Computed values

- Ga2CuAuLa(110) surface (P4/nmm), 8.7 Å thick: HSE06 hybrid DFT (remark: doubtful: it includes the strain energy of another functional's geometry) surface energy 1.09 J/m²
- CdBeSe2(110) surface (I-42d), 6.0 Å thick: HSE06 hybrid DFT surface energy 0.40 J/m²
- lanthanum(III) selenide (La2Se3) (P21/m), (010) facet, 10.6 Å thick: DFT-LDA (remark: doubtful: it includes the strain energy of another functional's geometry) surface energy 0.85 J/m²
- ZnAuZr2(110) surface (P4/mmm), 4.4 Å thick: PET-MAD-S 1.6 (machine-learned potential) surface energy 1.66 J/m²
- Pt3CuAl6 (P3m1), (11-20) surface, 6.3 Å film: PET-OMAD-S (machine-learned potential) surface energy 1.40 J/m²
- B20 CrGe (P213), (001) surface, 9.4 Å film: DFT-LDA (remark: doubtful: it includes the strain energy of another functional's geometry) surface energy 1.90 J/m²
- LaCu3Ge2 (P63/mmc), (10-10) surface, 3.5 Å film: DFT-LDA (remark: doubtful: it includes the strain energy of another functional's geometry) surface energy 1.45 J/m²
- MoHfO4(110) surface (I41/amd), 7.0 Å thick: DFT (PBEsol) (remark: doubtful: two programs disagree under PBEsol) surface energy 1.42 J/m²
- RuAsSe(001) surface (P21/c), 11.3 Å thick: PET-OMat-S (machine-learned potential) surface energy 0.76 J/m²
- CsMo3S3 (P63/m), (0001) surface, 8.8 Å film: WC (remark: doubtful: it includes the strain energy of another functional's geometry) surface energy 0.96 J/m²
- TaNb2Ru5 (Pbam), (100) surface, 13.5 Å film: HISS (remark: doubtful: it includes the strain energy of another functional's geometry) surface energy 3.37 J/m²
- ordered Mg0.2Cd0.2Zn0.6Te(010) surface (Imm2), 8.8 Å thick: r²SCAN+SOC (remark: doubtful: it includes the strain energy of another functional's geometry) surface energy 0.31 J/m²
- Zn6Mg6Ca(10-11) surface (P6/mmm), 12.6 Å thick: DFT (PBEsol) surface energy 0.93 J/m²
- hafnium nitride (HfN) (P63/mmc), (10-10) facet, 10.8 Å thick: PET-MAD-S 1.6 (machine-learned potential) surface energy 2.46 J/m²
- Cu2PdY3(110) surface (P4/mmm), 9.7 Å thick: HISS (remark: doubtful: it includes the strain energy of another functional's geometry) surface energy 1.07 J/m²
- RuTaHf2(110) surface (P4/mmm), 4.5 Å thick: HSE06 hybrid DFT (remark: doubtful: it includes the strain energy of another functional's geometry) surface energy 2.00 J/m²